With DFT (r2SCAN), we obtain for an In atom (with a share of the trapped electrons; neighbours O at 2.13, 2.25, 2.29 and 2.64 Å; nearest metal In at 2.85 Å; 1.93 Å from the defect) at an O vacancy holding one H (charge -1; as H on metal; the missing O was bonded to 2 In and 1 Ga; nearest metals In at 1.9 Å, Ga at 1.9 Å, In at 2.1 Å, Zn at 3.9 Å and Zn at 3.9 Å) in amorphous InGaZnO<sub>4</sub> with a low mass density of 5.53 g cm⁻³ (remark: not checked against measurements; a learned potential made the glass; metals trap two of the electrons, and in HSE06 such forms are almost never as stable as charge +1; without the cell's charged background, about 0.2 eV higher per unit of positive charge; with the core hole its sign may differ) an initial-state contribution to the In 1s binding energy shift from the average over In atoms in the defect-free film of 0.43 eV and an initial-state In 1s core-level binding energy shift relative to the same atom in the defect-free structure of 0.09 eV.